Compound  Method  Result
Zn2SiO4(11-20)/tetragonal GeO2(100)  r2SCAN+rVV10 with HSE06 band edges  valence band offset ΔE_v (positive if lower in GeO2) 0.64 eV; conduction band offset ΔE_c (positive if lower in GeO2) 1.75 eV
Rb3AuO(100)/Rb2Se3(010)  r2SCAN+rVV10 with HSE06 band edges  valence band offset ΔE_v (positive if lower in Rb2Se3) 0.80 eV; conduction band offset ΔE_c (positive if lower in Rb2Se3) 0.23 eV